First-principles data

DFT-LDA run on SrRuCoO6 (P312) finished: calculated VBM–CBM gap = 0.00 eV